Computed values

Task: estimate the r2SCAN+rVV10 result for orthorhombic CsCe2CuS4 (#63).
Answer: fully spin-polarised energy range at the top of the valence band 0.02 eV and width of the fully spin-polarized energy window above the CBM 0.11 eV